Calculated properties

Formula, Case, Functional, Remark, Quadrupole coupling C_Q of ¹⁷O [MHz], Field-gradient asymmetry η
amorphous InGaZnO4 of low density (5.24 g/cm³), "O atom (bonded to 1 In, 1 Ga and 2 Zn; to 1 In, 1 Ga and 1 Zn without the defect; 3.09 Å from the defect) at interstitial H (charge -1; as a hydroxyl; nearest metals Ga at 2.4 Å, Zn at 2.8 Å, In at 2.9 Å, Ga at 3.0 Å and Ga at 3.2 Å)", r2SCAN, "such values missed their lab check; a learned potential made the glass; it may ionize in a larger cell; metals trap two of the electrons, and in HSE06 such forms are almost never as stable as charge +1; includes a lasting rearrangement of the glass", -2.95, 0.20